Calculated properties

compound & case & method & remark & excess energy over the bulk corundum-type α phase (space group R-3c) and isolated H₂O at 0 K [meV per cation] \\
\hline
isolated slab of 6 cation layers cleaved from bulk α-Al₂O₃ (corundum, R-3c) along the (11-20) plane & indexed in a 4.8 × 4.8 × 13.0 Å basis, double-sided H₂O adsorption, 2 per side per 36 Å² cell & one-shot HSE06 on r2SCAN+rVV10 orbitals and geometries & not checked against measurements & 89.1 \\